Computed values

formula	space group	functional	remark	result
Ca2Ni2Zn3	C2/m	r²SCAN	-	real part of the dielectric function at 633 nm -6.2; imaginary part of the dielectric function at 633 nm 11
Ca3Zn4Sn4	Immm	r²SCAN	-	shortest Zn–Zn distance 2.62 Å; distance between the nearest zinc and tin atoms 2.68 Å; distance between the nearest calcium and tin atoms 3.18 Å; distance between the nearest calcium and zinc atoms 3.31 Å
MgNiW2O8	P1	HSE	-	computed minimum direct energy gap 4.72 eV; computed Eg^SOC 4.61 eV
Sc3Cu	Pnma	r²SCAN	-	distance between the nearest scandium and copper atoms 2.55 Å
Na3ErSb2Te6	C2/m	r2SCAN+rVV10	4f levels left out	energy above the convex hull 3 meV per atom; mass density 5.56 g/cm^3; ΔHf (incl. SOC) -0.856 eV per atom
Zr3NbMn8	Cm	r²SCAN	-	logarithmic volume derivative of the magnetic moment 1.40; hydrostatic bulk modulus 82.4 GPa
Cs2Au3Tl	Pmma	r²SCAN	-	imaginary part of the interband dielectric function at 3 eV 7.2; imaginary part of the interband dielectric function at 5 eV 3.6
Y3Pd2Ga4	C2/m	r²SCAN	-	formation enthalpy -0.80 eV per atom
MgSn(CO3)2	R-3	r²SCAN	-	electron effective mass 1.50 mₑ
MgZr3Zn4	I4/mmm	r²SCAN	-	n(Zr 4d) per atom summed over filled states 3.7; mean energy of the filled zirconium 4d states measured from the Fermi level -1.82 eV; n(Zn 3d) per atom summed over filled states 9.9; mean energy of the filled zinc 3d states measured from the Fermi level -7.46 eV
ScTaPd6	P4/mmm	r²SCAN	-	CIELAB lightness L* 84; a* coordinate in CIELAB color space -4; CIELAB b* 1; chroma in the CIE L*a*b* colour space 4
Sn3Se3S	Cmcm	r2SCAN+rVV10	-	resistivity × MFP, worst axis 33.0 ×10⁻¹⁶ Ω m²
Sr2SnO4	Pbam	r2SCAN shifted to the HSE06 gap	-	index of refraction for a-polarized light (589 nm) 1.91; refractive index nb at 589 nm 1.89; refractive index nc at 589 nm 1.93
Rb3Os2Br9	P6_3/mmc	r2SCAN+rVV10 shifted to the HSE06 gap	-	computed blueshift of the absorption onset from the bandgap 0.20 eV; threshold energy for direct absorption of 10 per micrometer 3.23 eV; 589 nm absorption coefficient due to k-conserving transitions 1.6 per μm; ideal solar cell efficiency for a 0.5 μm thick absorber with direct absorption only 17.4 %
Rb2CmTe3O12	C2/m	r²SCAN	-	computed minimum direct energy gap 0.38 eV
BaSrPdF6	Aea2	r²SCAN	-	bandgap (r2SCAN, SOC not included) 2.10 eV
TiGe	Pnma	r²SCAN	-	average interband dielectric loss factor ε″ over the 800–2500 nm band 41
ScHf4N5	I4/m	r²SCAN	-	imaginary part of the interband dielectric function at 3 eV 0.48; imaginary part of the interband dielectric function at 5 eV 2.8
RhCu5Au2	I4/mmm	r²SCAN	metallic, and in good metals electrons carry most of the heat	Pugh ratio (K/G) 3.49; speed of sound (longitudinal) 4.32 km s⁻¹; speed of sound (transverse waves) 1.97 km s⁻¹; Debye sound velocity vD 2.22 km s⁻¹; θD 278 K; lower limit of lattice thermal conductivity 0.82 W/(m K)
CaAuSb	R3m	r2SCAN+rVV10	-	distance between the nearest gold and antimony atoms 2.70 Å; distance between the nearest calcium and gold atoms 2.94 Å
Y3Pt2Sn3	P-62m	r²SCAN	-	computed band gap Eg 0.00 eV
SrAu2Zn4	P4_2/mnm	r²SCAN	metallic, and in good metals electrons carry most of the heat	Pugh ratio (K/G) 4.41; speed of sound (longitudinal) 3.34 km s⁻¹; speed of sound (transverse waves) 1.39 km s⁻¹; Debye sound velocity vD 1.58 km s⁻¹; θD 177 K; lower limit of lattice thermal conductivity 0.48 W/(m K)
MgZn2O3	Cc	r²SCAN	-	electron effective mass mn* (density of states) 0.27 mₑ; conduction-band effective DOS at 300 K 3.6e+18 cm⁻³; energy distance from the lowest conduction band to the next 4.75 eV; hole effective mass mp* 2.2 mₑ; mh* (DOS) 3.6 mₑ; Nv at 300 K 1.7e+20 cm⁻³
Sr2Rh3PtSn4	P-4m2	r²SCAN	-	reflectivity (450 nm) 45 %; reflectivity (550 nm) 54 %; reflectivity (633 nm) 59 %; reflectivity (650 nm) 61 %